Relaxed structures from a DFT study of one triplet O2 molecule in amorphous HfAl2O5

They can include metastable forms, forms that only their symmetry keeps from distorting, and reference structures, such as a clean host or a free molecule. Many lattices were held, and may come from another functional. Learned potentials proposed many of the starting structures, and made any amorphous part.

A cell of the film with one added O2 (28 Al, 14 Hf and 72 O atoms, net moment 2 μB), relaxed in r2SCAN+rVV10:
114
Lattice="10.9359 -0.1394 -0.2525 -0.1407 10.7246 0.3074 -0.2555 0.3071 10.7412" pbc="T T T"
Al 6.694 1.002 0.006
O 5.192 9.035 0.239
O 10.343 3.544 0.253
O 2.896 8.633 0.347
O 5.893 6.603 0.373
O 7.436 10.207 0.413
O 8.608 7.644 0.461
O 10.05 10.126 0.479
Hf 8.275 3.867 0.625
Al 4.278 7.539 0.625
O 8.119 1.813 0.681
Hf 10.599 8.1 0.657
Hf 0.978 0.549 0.819
Al 3.905 10.138 0.803
O 5.16 0.825 0.852
Al 8.942 0.263 1.068
O 0.955 6.7 1.169
O 1.977 2.22 1.3
Al 3.415 3.396 1.481
O 2.116 4.618 1.517
O 4.904 4.635 1.834
O 10.57 1.153 1.905
O 7.583 5.401 1.88
Al 8.286 7.001 2.013
O 0.94 9.413 1.975
Hf 0.367 3.364 2.307
Al 5.91 6.193 2.276
O 9.251 3.463 2.426
O 4.402 7.221 2.372
Al 4.734 0.864 2.594
O 3.382 10.272 2.598
Al 1.87 5.996 2.672
O 9.877 7.143 2.65
O 6.946 7.817 2.719
O 4.125 2.49 2.872
O 8.502 10.409 2.987
Al 1.997 9.337 3.349
O 0.466 5.127 3.359
O 6.052 0.31 3.559
O 2.163 7.598 3.553
Al 5.016 3.917 3.696
O 3.207 5.248 3.802
Hf 10.248 0.513 3.947
O 6.593 3.033 3.886
Al 8.338 3.309 3.871
Al 10.116 5.849 3.87
O 5.835 5.664 4.115
O 0.376 2.561 4.236
Hf 7.417 9.199 4.252
Hf 4.023 7.211 4.416
O 8.698 4.902 4.538
O 1.2 10.393 4.506
O 8.598 1.713 4.625
Al 6.795 1.372 4.771
O 8.233 7.404 5.012
O 9.348 9.512 5.021
Al 7.329 5.909 5.139
O 5.65 8.305 5.068
O 4.298 3.516 5.379
Al 3.008 4.688 5.462
O -0.125 6.668 5.562
Al 9.853 7.988 5.76
O 3.186 8.667 5.763
Al 0.931 2.634 5.944
O 4.182 0.253 6.142
O 0.043 0.975 6.142
O 2.427 1.75 6.069
O 1.4 4.409 6.059
O 3.516 6.192 6.147
O 6.915 10.399 6.06
O 6.174 1.918 6.399
Al 4.215 2.033 6.42
Hf 1.888 10.401 6.474
O 0.461 8.906 6.697
Hf 5.142 9.387 6.748
Al 0.539 5.733 6.912
O 7.131 5.658 6.861
Al 3.005 7.545 7.293
O 9.47 7.564 7.486
O 9.259 10.431 7.483
Hf 7.398 0.793 7.588
O 10.056 5.054 7.554
Al 10.593 1.035 7.723
O 0.629 2.733 7.765
O 4.771 7.606 7.769
Al 5.89 6.288 7.991
O 1.67 6.569 8.024
Al 10.58 8.924 7.998
O 9.024 2.012 8.12
O 3.828 2.582 8.125
Al 8.53 6.132 8.075
O 2.842 9.192 8.139
O 6.103 9.93 8.5
O 0.777 10.586 8.577
O 5.072 5.011 8.816
O 7.17 7.143 8.864
Hf 10.088 3.574 8.966
O 6.24 1.816 9.073
Al 5.152 3.256 9.199
O 8.297 9.632 9.199
Hf 2.147 2.624 9.343
O 8.485 4.875 9.436
O 9.477 9.104 9.438
O 1.158 4.399 9.59
Al 1.953 9.626 9.591
O 0.579 8.3 9.745
O 0.21 1.828 9.862
O 2.522 0.587 10.203
Hf 1.483 6.28 10.174
Hf 6.662 8.682 10.182
O 3.661 3.568 10.471
O 3.376 6.401 10.473
O 6.132 3.882 10.684
Al 4.874 5.248 10.688

A cell of the film with one added O2 (28 Al, 14 Hf and 72 O atoms, net moment 2 μB), relaxed in r2SCAN+rVV10:
114
Lattice="10.6188 0.1594 -0.0036 0.1585 11.3097 0.2299 -0.0048 0.2298 10.8991" pbc="T T T"
O 4.123 7.604 0.517
Al 9.007 1.406 0.612
O 8.447 6.036 0.622
O 5.177 1.734 0.692
O 2.578 3.306 0.678
Al 2.278 7.639 0.836
O 6.861 8.398 0.782
O 1.619 6.006 0.896
O 0.822 8.755 0.893
O 7.262 3.839 0.963
Al 7.952 9.857 1.029
O 4.785 4.992 1.066
O 1.751 0.085 1.15
Al 4.269 3.204 1.19
Hf 5.105 9.125 1.508
Al 0.383 10.248 1.721
O 6.47 10.661 1.749
O 10.267 1.696 1.872
Al 6.178 1.036 2.015
O 7.818 1.621 1.991
O 10.565 4.508 2.155
O 9.291 9.904 2.241
Hf 1.311 2.845 2.368
Hf 8.792 5.449 2.382
O 2.535 7.516 2.617
Al 5.239 5.1 2.811
O 2.963 1.674 2.932
O 4.979 3.373 2.85
O 4.002 10.363 2.887
O 6.852 5.773 2.999
O 9.854 7.034 3.008
Hf 1.177 5.89 3.083
Al 2.524 11.272 3.126
O 2.341 4.309 3.209
O 5.138 8.286 3.448
O 1.063 10.192 3.368
Hf 9.145 1.908 3.634
Al 9.309 8.67 3.583
O 5.538 1.019 3.664
O 8.525 3.821 3.774
Al 4.254 2.248 3.987
O 0.565 2.113 4.13
Al 3.452 7.313 4.109
O 7.681 8.453 4.06
O 4.626 5.977 4.193
O 8.151 0.35 4.432
Al 4.584 9.731 4.417
Hf 6.502 7.054 4.6
O 1.983 6.605 4.804
Al 6.504 0.371 4.966
O 0.159 4.976 5.063
O 10.201 8.937 5.062
O 2.44 11.268 5.059
O 3.478 8.697 5.248
Al 0.996 9.955 5.169
Al 1.131 1.178 5.498
O 5.767 10.232 5.602
O 4.369 2.576 5.652
Hf 9.1 4.322 5.702
O 9.142 2.297 5.758
O 7.819 5.952 5.75
O 10.64 11.433 5.964
Al 1.331 5.843 6.238
Al 8.784 0.56 6.291
O 6.768 1.23 6.45
O 5.877 7.5 6.533
O 1.359 9.09 6.732
O 8.332 10.129 6.834
Al 2.99 8.491 6.931
O 1.635 1.9 6.988
O 7.353 3.895 7.089
Hf 9.927 8.735 7.099
Hf 5.579 2.708 7.188
O 2.123 4.464 7.213
O 10.575 6.722 7.208
O 2.813 6.805 7.209
Hf 6.495 9.342 7.389
O 10.045 3.956 7.618
O 5.059 4.761 7.638
Hf 6.819 5.934 7.638
Al 3.449 5.392 7.932
O 7.936 7.954 8.023
O 4.169 9.289 8.01
O 9.015 0.946 8.119
Al 1.081 3.366 8.148
Al 2.624 1.196 8.237
O 4.342 1.424 8.399
Hf 8.502 2.843 8.555
Al 10.133 5.833 8.732
O 10.404 9.871 8.722
O 8.379 5.545 8.88
O 6.596 2.277 9.016
O 6.578 10.461 9.011
O 1.641 2.174 9.42
O 2.309 11.077 9.366
O 0.802 4.689 9.465
O 6.068 6.75 9.544
Al 3.369 9.656 9.548
Al 9.244 10.966 9.607
O 3.435 5.514 9.711
O 10.089 7.336 9.684
Hf 5.733 0.649 9.865
O 2.149 8.41 9.904
Al 0.311 8.655 10.092
Hf 7.997 7.537 10.153
O 9.185 2.889 10.334
Al 1.323 0.733 10.414
O 7.829 0.404 10.634
Al 4.722 6.371 10.608
O 8.932 9.402 10.56
O 6.851 4.236 10.72
Al 2.004 4.98 10.675
O 4.473 10.438 10.739
O 10.426 11.624 10.931

A cell of the film with one added O2 (28 Al, 14 Hf and 72 O atoms, net moment 2 μB), relaxed in r2SCAN+rVV10:
114
Lattice="10.6188 0.1594 -0.0036 0.1585 11.3097 0.2299 -0.0048 0.2298 10.8991" pbc="T T T"
O 4.181 7.684 0.515
Al 8.975 1.456 0.621
O 5.158 1.762 0.568
O 2.661 3.435 0.63
O 8.444 5.989 0.653
O 6.924 8.584 0.744
O 5.026 5.009 0.89
O 1.744 6.071 0.865
Al 2.32 7.734 0.89
Al 4.38 3.294 0.986
O 0.76 8.768 1.102
O 1.677 0.727 1.268
Al 8.047 10.064 1.26
Hf 5.17 9.238 1.505
O 10.063 2.438 1.709
Hf 8.751 4.299 1.661
O 6.51 10.794 1.905
Al 6.122 1.223 1.977
O 7.666 2.058 1.967
O 9.433 11.346 1.972
O 10.672 4.717 2.064
Hf 1.389 2.732 2.235
Al 10.479 9.912 2.224
O 2.643 7.497 2.641
O 4.996 3.414 2.679
Al 5.396 5.114 2.663
O 8.873 9.201 2.713
O 7.016 5.62 2.936
O 3.884 10.329 2.853
Hf 1.392 5.745 3.008
O 2.958 1.679 3.096
Al 2.442 11.325 3.138
O 2.464 4.183 3.219
O 9.091 6.834 3.26
O 5.375 8.404 3.436
O 1.013 10.187 3.443
Hf 9.163 1.721 3.51
O 5.516 1.176 3.643
O 10.233 7.169 3.596
O 8.717 3.736 3.658
Al 4.245 2.45 3.944
O 0.546 1.909 3.953
O 4.739 6.006 4.055
Al 3.498 7.27 4.151
Al 8.624 9.629 4.419
Al 4.574 9.748 4.383
Hf 6.611 6.925 4.541
O 8.158 11.372 4.488
O 2.057 6.504 4.795
Al 6.392 0.467 4.944
O 0.231 4.874 5.145
O 7.444 8.619 5.128
O 2.406 11.216 5.098
O 3.538 8.656 5.243
O 10.098 9.091 5.214
Al 0.977 9.994 5.264
Al 1.141 1.184 5.46
O 9.014 2.199 5.507
O 4.464 2.819 5.589
Hf 9.124 4.232 5.613
O 5.597 10.401 5.644
O 7.874 5.888 5.742
O 10.592 11.508 6.001
Al 1.349 5.84 6.253
O 6.814 1.291 6.386
Al 8.739 0.693 6.457
O 5.818 7.342 6.547
O 1.372 9.106 6.784
O 1.681 1.915 6.93
Al 3.013 8.512 6.935
O 8.399 10.244 6.893
O 7.42 3.901 7.095
Hf 5.631 2.774 7.154
O 2.17 4.493 7.23
O 2.809 6.83 7.198
O 10.622 6.774 7.237
Hf 6.553 9.273 7.204
Hf 9.948 8.805 7.26
O 10.049 3.746 7.527
Hf 6.883 5.964 7.642
O 5.124 4.803 7.673
Al 3.508 5.435 7.899
Al 1.091 3.387 8.074
O 7.99 7.961 8.056
O 4.119 9.293 8.055
O 8.892 1.214 8.155
Al 2.67 1.27 8.22
O 4.395 1.436 8.261
Hf 8.442 3.168 8.764
Al 10.174 6.021 8.791
O 10.386 10.045 8.803
O 6.548 10.483 8.811
O 8.496 5.456 8.863
O 6.555 2.45 9.03
O 1.798 2.355 9.367
O 0.752 4.754 9.454
O 2.344 11.23 9.473
O 6.188 6.801 9.569
Al 3.37 9.771 9.579
Al 9.264 11.226 9.627
Hf 5.787 0.667 9.716
O 3.461 5.636 9.669
O 10.079 7.528 9.713
O 2.092 8.627 10.065
O 10.225 0.976 10.338
Hf 8.008 7.636 10.316
Al 0.245 8.872 10.256
Al 1.329 0.986 10.45
O 7.735 0.536 10.569
Al 2.037 5.056 10.602
Al 4.777 6.476 10.552
O 8.651 3.364 10.733
O 4.546 10.529 10.732
O 9.106 9.642 10.794

A cell of the film with one added O2 (28 Al, 14 Hf and 72 O atoms, net moment 2 μB), relaxed in r2SCAN+rVV10:
114
Lattice="10.6188 0.1594 -0.0036 0.1585 11.3097 0.2299 -0.0048 0.2298 10.8991" pbc="T T T"
Al 8.966 1.429 0.648
O 8.126 5.747 0.632
O 4.147 7.527 0.622
O 5.167 1.721 0.727
O 2.602 3.299 0.686
O 1.616 6.028 0.948
Al 2.288 7.652 0.887
O 6.894 8.337 0.869
O 0.817 8.76 0.94
Al 7.96 9.825 1.022
O 4.94 4.885 1.071
O 1.751 0.104 1.157
Al 4.279 3.166 1.244
Hf 5.104 9.089 1.536
O 6.436 10.69 1.576
Al 0.36 10.276 1.73
O 10.225 1.617 1.923
Al 6.186 1.012 2.024
O 7.773 1.721 2.008
O 10.546 4.482 2.134
Hf 1.27 2.805 2.325
O 9.261 9.915 2.273
Hf 8.773 5.39 2.372
O 2.505 7.556 2.667
Al 5.297 5.052 2.832
O 2.937 1.661 2.904
O 4.963 3.332 2.945
O 9.816 7.02 2.935
O 3.951 10.285 2.881
O 2.306 4.344 3.067
O 6.892 5.71 3.109
Hf 1.159 5.914 3.106
Al 2.517 11.254 3.12
O 1.049 10.205 3.369
O 5.24 8.353 3.497
O 5.437 0.796 3.575
Al 9.32 8.648 3.583
Hf 9.112 1.899 3.701
O 8.56 3.823 3.837
Al 4.252 2.103 3.991
O 0.549 2.171 4.135
O 4.638 6.037 4.117
Al 3.459 7.367 4.124
O 7.729 8.44 4.161
Al 4.679 9.818 4.438
O 7.921 0.547 4.558
Hf 6.523 7.054 4.642
O 2.028 6.581 4.839
O 2.941 3.307 5.014
O 10.249 8.894 5.046
O 0.18 5.022 5.142
O 2.406 11.327 5.063
Al 6.255 0.684 5.202
O 3.531 8.754 5.245
Al 0.989 9.979 5.157
Al 1.066 1.213 5.514
O 3.551 4.258 5.527
O 4.958 2.014 5.605
O 5.737 10.359 5.745
Hf 9.126 4.334 5.766
O 7.826 5.938 5.82
O 9.21 2.322 5.852
O 10.566 11.449 5.883
Al 8.717 0.57 6.346
Al 1.341 5.905 6.316
O 5.893 7.514 6.566
O 1.377 9.127 6.72
O 6.953 1.186 6.788
Al 3.017 8.53 6.916
O 8.376 10.103 6.877
O 1.659 1.917 7.003
Hf 9.936 8.74 7.095
O 7.372 3.886 7.177
O 2.846 6.836 7.23
O 10.601 6.755 7.333
Hf 5.667 2.689 7.388
O 2.078 4.531 7.372
Hf 6.516 9.363 7.43
O 10.043 3.984 7.71
O 5.041 4.729 7.693
Hf 6.829 5.945 7.693
Al 3.456 5.44 8.025
O 4.168 9.292 8.034
O 7.946 7.942 8.096
O 9.157 0.909 8.182
Al 1.068 3.367 8.248
Al 2.634 1.186 8.261
O 4.349 1.425 8.482
Hf 8.529 2.772 8.596
Al 10.128 5.794 8.822
O 10.432 9.768 8.768
O 8.368 5.56 8.927
O 6.583 10.426 9.09
O 6.608 2.309 9.178
O 1.638 2.144 9.45
O 2.299 11.055 9.354
O 0.789 4.654 9.578
O 6.051 6.741 9.561
Al 3.35 9.636 9.556
Al 9.299 10.917 9.643
O 3.439 5.541 9.79
O 10.079 7.215 9.906
Hf 5.752 0.591 9.981
O 2.16 8.381 9.967
Hf 7.994 7.436 10.228
Al 0.297 8.578 10.165
Al 1.326 0.693 10.416
O 9.17 2.918 10.386
O 7.883 0.396 10.645
O 8.937 9.352 10.587
Al 2.012 4.993 10.746
Al 4.773 6.325 10.679
O 4.444 10.383 10.762
O 10.446 11.59 10.954

A cell of the film with one added O2 (28 Al, 14 Hf and 72 O atoms, net moment 2 μB), relaxed in r2SCAN+rVV10:
114
Lattice="10.6188 0.1594 -0.0036 0.1585 11.3097 0.2299 -0.0048 0.2298 10.8991" pbc="T T T"
O 4.09 7.65 0.496
Al 8.952 1.427 0.58
O 2.619 3.37 0.646
O 8.138 5.763 0.559
O 5.155 1.639 0.676
Al 2.242 7.66 0.827
O 6.855 8.355 0.78
O 1.583 6.024 0.894
O 0.792 8.777 0.887
O 4.868 5.047 1.024
Al 7.946 9.823 1.014
O 1.739 0.098 1.099
Al 4.349 3.23 1.07
Hf 5.103 9.129 1.506
Al 0.351 10.288 1.688
O 10.238 1.65 1.829
O 6.495 10.622 1.786
O 7.768 1.735 1.939
Al 6.183 1.016 1.989
O 10.546 4.483 2.097
O 9.276 9.913 2.22
Hf 1.317 2.838 2.3
Hf 8.761 5.4 2.313
O 2.51 7.518 2.602
O 4.97 3.373 2.766
Al 5.246 5.102 2.776
O 2.936 1.665 2.904
O 9.805 7.022 2.888
O 3.986 10.359 2.856
O 6.86 5.742 3.019
Hf 1.145 5.882 3.058
Al 2.51 11.273 3.082
O 2.299 4.297 3.189
O 1.045 10.219 3.328
O 5.127 8.289 3.433
Al 9.3 8.652 3.528
O 5.523 1.014 3.63
Hf 9.128 1.917 3.586
O 8.523 3.836 3.747
Al 4.246 2.256 3.912
O 7.679 8.445 4.035
O 0.545 2.119 4.073
O 4.611 5.976 4.149
Al 3.429 7.305 4.087
O 8.139 0.354 4.369
Al 4.559 9.736 4.397
Hf 6.494 7.051 4.569
O 1.959 6.597 4.772
Al 6.498 0.348 4.917
O 10.21 8.912 4.998
O 2.429 11.262 5.026
O 0.127 5.01 5.052
Al 0.982 9.96 5.122
O 3.451 8.7 5.218
Al 1.117 1.183 5.439
O 4.368 2.602 5.576
O 5.75 10.226 5.58
O 9.13 2.295 5.714
Hf 9.085 4.32 5.676
O 7.817 5.957 5.734
O 10.623 11.436 5.92
Al 1.312 5.865 6.225
Al 8.773 0.568 6.256
O 6.762 1.23 6.389
O 5.878 7.511 6.498
O 1.331 9.114 6.7
O 8.313 10.125 6.772
O 1.648 1.894 6.931
Al 2.962 8.518 6.902
O 7.328 3.876 7.048
Hf 9.907 8.733 7.039
Hf 5.568 2.69 7.105
O 2.114 4.487 7.197
O 10.567 6.739 7.241
O 2.765 6.835 7.151
Hf 6.498 9.319 7.364
O 5.037 4.834 7.491
O 10.046 3.929 7.59
Hf 6.81 5.936 7.595
Al 3.435 5.453 7.893
O 7.944 7.94 8.021
O 4.155 9.264 8.002
O 8.991 0.942 8.097
Al 1.094 3.35 8.109
Al 2.619 1.115 8.156
O 4.371 1.204 8.23
Hf 8.476 2.858 8.536
Al 10.12 5.802 8.739
O 10.343 9.808 8.699
O 8.361 5.497 8.834
O 6.575 2.23 8.954
O 6.652 10.406 9.008
O 4.031 3.368 9.228
O 2.284 11.029 9.321
O 1.657 2.129 9.358
O 0.801 4.651 9.452
O 6.047 6.762 9.484
Al 3.345 9.614 9.543
Al 9.196 10.936 9.577
O 3.362 5.722 9.67
Hf 5.728 0.584 9.806
O 10.052 7.234 9.808
O 2.09 8.402 9.895
O 4.969 3.715 9.968
Al 0.239 8.619 10.106
Hf 7.97 7.446 10.168
O 9.067 2.946 10.342
Al 1.304 0.7 10.354
O 7.804 0.378 10.629
Al 1.998 5.037 10.645
Al 4.717 6.437 10.582
O 8.925 9.354 10.559
O 4.478 10.426 10.705
O 10.397 11.628 10.871
